* HfO2(001) (monoclinic, fluorinated, bridging F: 7.6 nm⁻²), surface Hf atom (bonded to 5 O and 2 F, and to F of the adsorbate; 1.3 Å below the adsorbate-free surface's top heavy atom) beside reacted NF3 (split into NO (with O from the slab, with no bond to the surface) and 3 × F (on Hf)), coverage 0.95 per nm²: HSE06 ΔSCF on r2SCAN+rVV10 geometries (remark: its lab check passed, but had no case like this; one of several forms of this termination; the surface is metastable, as it has a lower form; its calibration, in a metal, may not carry over; other products may be lower; less sure for a transition metal in a compound) Hf 4f7/2 core ionization energy (relative to the vacuum level of the surface with no adsorbate, calibrated using one experimental peak) 23.06 eV